{"formula": "hfac* + H₂O* → Hhfac* + OH* on Ir(100)", "case": "Hhfac: hexafluoroacetylacetone (enol), hfac: hexafluoroacetylacetonate", "xc": "rev-vdW-DF2", "remark": "this method missed its lab check; a lower minimum lies just before the saddle", "transition-state energy relative to the separately adsorbed reactants [eV]": 0.15}